Calculated properties

GdYH2O2 in P4/nmm, no. 129 was studied in HSE, where its calculated electronic band gap equals 3.25 eV.